Computed values

Sc3InGa2Al4Sb10 [#5]; HSE06; calculated lowest direct band-gap energy E_dir: 1.148 eV
CSe2 [#136], relaxed from P41212; LDA; relative energy E_rel (reference: Pbcn structure): 10.70 meV/atom